Calculated properties

HSE06 gives MoPt2-type VNi2 (relaxed using the r2SCAN functional, a the shortest axis and c the longest) an average carrier speed at the Fermi level of 5.46 ×10⁵ m/s.